Computed values

- gaseous SnCl2(NMe3), name: dichloro(trimethylamine)tin: ωB97M-V without VV10//ωB97X-D3(BJ) (remark: not checked against measurements) average static electronic dipole polarizability 17.7 Å³
- gaseous Ta(NtBu)(NEt2)2, name: (tert-butylimido)bis(diethylamido)tantalum: ωB97M-V without VV10//ωB97X-D3(BJ) (remark: not checked against measurements) average static electronic dipole polarizability 33.6 Å³
- gaseous SiOBr2, name: dibromooxosilicon: ωB97M-V without VV10//ωB97X-D3(BJ) (remark: not checked against measurements) average static electronic dipole polarizability 10.2 Å³
- gaseous ZnMe(dmae), name: (2-dimethylaminoethoxo)(methyl)zinc: ωB97M-V without VV10//ωB97X-D3(BJ) (remark: not checked against measurements) average static electronic dipole polarizability 14.7 Å³
- gaseous Nb(NtBu)F3, name: (tert-butylimido)trifluoroniobium: ωB97M-V without VV10//ωB97X-D3(BJ) (remark: not checked against measurements) average static electronic dipole polarizability 14.4 Å³
- gaseous In(NHMe), name: (methylamido)indium: ωB97M-V without VV10//ωB97X-D3(BJ) (remark: not checked against measurements) average static electronic dipole polarizability 10.5 Å³
- gaseous Ta(NMe2)2, name: bis(dimethylamido)tantalum: ωB97M-V without VV10//ωB97X-D3(BJ) (remark: not checked against measurements) average static electronic dipole polarizability 21.1 Å³
- gaseous NiCp2, name: bis(cyclopentadienyl)nickel: ωB97M-V without VV10//ωB97X-D3(BJ) (remark: not checked against measurements) average static electronic dipole polarizability 19.1 Å³
- gaseous CuCl(PMe3), name: chloro(trimethylphosphine)copper: ωB97M-V without VV10//ωB97X-D3(BJ) (remark: not checked against measurements) average static electronic dipole polarizability 15.3 Å³
- gaseous SiH(OH), name: hydrido(hydroxo)silicon: ωB97M-V without VV10//ωB97X-D3(BJ) (remark: not checked against measurements) average static electronic dipole polarizability 5.63 Å³
- gaseous AlH(vinyl), name: hydrido(vinyl)aluminium: ωB97M-V without VV10//ωB97X-D3(BJ) (remark: not checked against measurements) average static electronic dipole polarizability 9.94 Å³
- gaseous PH2(CF3), name: (trifluoromethyl)phosphine: ωB97M-V without VV10//ωB97X-D3(BJ) (remark: not checked against measurements) average static electronic dipole polarizability 6.44 Å³
- gaseous Zn(OSiH3), name: (siloxo)zinc: ωB97M-V without VV10//ωB97X-D3(BJ) (remark: not checked against measurements) average static electronic dipole polarizability 9.34 Å³
- gaseous BMeBr2, name: dibromo(methyl)borane: ωB97M-V without VV10//ωB97X-D3(BJ) (remark: not checked against measurements) average static electronic dipole polarizability 10.4 Å³
- gaseous SnH2Br2, name: dibromodihydridotin: ωB97M-V without VV10//ωB97X-D3(BJ) (remark: not checked against measurements) average static electronic dipole polarizability 12.4 Å³
- gaseous SiCl3(OSiH3), name: trichloro(siloxy)silane: ωB97M-V without VV10//ωB97X-D3(BJ) (remark: not checked against measurements) average static electronic dipole polarizability 13.5 Å³
- gaseous AlMe2(OH), name: hydroxodimethylaluminium: ωB97M-V without VV10//ωB97X-D3(BJ) (remark: not checked against measurements) average static electronic dipole polarizability 8.29 Å³
- gaseous SnMe2I2, name: diiododimethyltin: ωB97M-V without VV10//ωB97X-D3(BJ) (remark: not checked against measurements) average static electronic dipole polarizability 20.5 Å³
- gaseous GaH(PH3), name: hydrido(phosphine)gallium: ωB97M-V without VV10//ωB97X-D3(BJ) (remark: not checked against measurements) average static electronic dipole polarizability 11.2 Å³
- gaseous ZrMeF3, name: trifluoro(methyl)zirconium: ωB97M-V without VV10//ωB97X-D3(BJ) (remark: not checked against measurements) average static electronic dipole polarizability 7.61 Å³
- gaseous ZnEtPh, name: ethyl(phenyl)zinc: ωB97M-V without VV10//ωB97X-D3(BJ) (remark: not checked against measurements) average static electronic dipole polarizability 18.2 Å³
- gaseous VCl3(NCO), name: trichloro(isocyanato)vanadium: ωB97M-V without VV10//ωB97X-D3(BJ) (remark: not checked against measurements) average static electronic dipole polarizability 15.9 Å³
- gaseous SnF4(C2H4), name: (ethylene)tetrafluorotin: ωB97M-V without VV10//ωB97X-D3(BJ) (remark: not checked against measurements) average static electronic dipole polarizability 9.02 Å³
- gaseous SbEt3, name: triethylantimony: ωB97M-V without VV10//ωB97X-D3(BJ) (remark: not checked against measurements) average static electronic dipole polarizability 18.0 Å³
- gaseous Al(iPr), name: isopropylaluminium: ωB97M-V without VV10//ωB97X-D3(BJ) (remark: not checked against measurements) average static electronic dipole polarizability 12.5 Å³
- gaseous BaO, name: barium monoxide: ωB97M-V without VV10//ωB97X-D3(BJ) (remark: not checked against measurements) average static electronic dipole polarizability 6.44 Å³
- gaseous Ni(CO), name: carbonylnickel: ωB97M-V without VV10//ωB97X-D3(BJ) (remark: not checked against measurements) average static electronic dipole polarizability 6.84 Å³
- gaseous SbF4, name: antimony tetrafluoride: ωB97M-V without VV10//ωB97X-D3(BJ) (remark: not checked against measurements) average static electronic dipole polarizability 5.98 Å³
- gaseous TiF4, name: titanium tetrafluoride: ωB97M-V without VV10//ωB97X-D3(BJ) (remark: not checked against measurements) average static electronic dipole polarizability 4.89 Å³
- gaseous TeO2(OH), name: hydroxodioxotellurium: ωB97M-V without VV10//ωB97X-D3(BJ) (remark: not checked against measurements) average static electronic dipole polarizability 7.13 Å³
- gaseous TaF3, name: tantalum trifluoride: ωB97M-V without VV10//ωB97X-D3(BJ) (remark: not checked against measurements) average static electronic dipole polarizability 7.23 Å³
- gaseous Mo(O)Me, name: methyloxomolybdenum: ωB97M-V without VV10//ωB97X-D3(BJ) (remark: not checked against measurements) average static electronic dipole polarizability 10.2 Å³